Calculated properties

## nitrogen-containing SiO₂ on the ±(0001) surfaces of 4H-SiC, Si atom (bonded to 4 O at 1.59 to 1.65 Å; 3.4 Å from the defect's centre; 2.3 Å into the amorphous SiO2 from the interface at the C face (000-1) of 4H-SiC) at interstitial O (charge +1; spin moment 1 μB; 0.8 Å into the 4H-SiC from the interface at the C face (000-1) of 4H-SiC) in a stack
r²SCAN ΔSCF on HSE06 geometries results
remark: atoms' shifts narrowly missed their lab check; one small model of the interface; the mean of any spin-split line; a lower structure may be missing; the frozen core made Si's shifts 12% too large in test molecules; includes this model's interface dipole
ΔEB(Si 2p) relative to the mean EB inside the 4H-SiC without the defect: 3.18 eV

## SiO₂/Si₀.₇₅Ge₀.₂₅(001) stack with the Si₀.₇₅Ge₀.₂₅ coherently strained to silicon, Si atom (bonded to 3 O at 1.63 to 1.64 Å and 1 Si at 2.27 Å; 1.1 Å from the defect's centre; 0.3 Å into the Si0.75Ge0.25 from the interface) at a regular Si-Si bond (charge 0; 1.4 Å into the Si0.75Ge0.25 from the interface) in a stack
r²SCAN ΔSCF on HSE06 geometries results
remark: atoms' shifts narrowly missed their lab check; one small model of the interface; the alloy is an ordered stand-in; atoms move off their sites; the frozen core made Si's shifts 12% too large in test molecules
Si 2p binding energy minus its average over interior sites of the Si₀.₇₅Ge₀.₂₅ without the defect: 2.67 eV

## hafnon (HfSiO₄), Hf monovacancy neighboring a H interstitial (V_{Hf}–Hᵢ), charge -3, atom: Si with 4 O at 1.58 to 1.66 Å, 2.8 Å from the defect
r²SCAN ΔSCF results
remark: such values missed their lab check; the frozen core may make Si's shifts 10 to 20% too large
Si 2p binding energy shift with respect to the pristine bulk: -1.37 eV
initial-state term of ΔEB(Si 2p) (defective minus perfect crystal): -1.38 eV
final-state term of the Si 2p CLS (referenced to the defect-free bulk): 0.01 eV

## sinoite (Si₂N₂O), F atom occupying an O lattice site neighboring a H interstitial (F_{O}–Hᵢ), charge -2, atom: Si with 1 H at 1.56 Å, 1 F at 1.75 Å, 3 N at 1.90 to 1.97 Å and 1 Si at 2.36 Å, 1.0 Å from the defect
HSE06 ΔSCF on r²SCAN geometries results
remark: such values missed their lab check; the frozen core may make Si's shifts 10 to 20% too large
Si 2p binding energy shift with respect to the pristine bulk: -2.61 eV